First-principles data

Compound	System	Theory	Remark	Energy of the initial state relative to the neutral passivated site alone [eV]
near-interface Si dangling bond with three C neighbours in SiO2 on the polar 4H-SiC surfaces	0.8 Å into the 4H-SiC from interface 1, the Si face, (0001), of 4H-SiC against SiO2, total charge 0, reaction: Si-H → bare Si + H in a nearby bond	HSE	one path at one site in one model; the bonds that change differ from those named; an end point may not be fully relaxed; the reactants have a lower arrangement; this method missed its lab check	0.06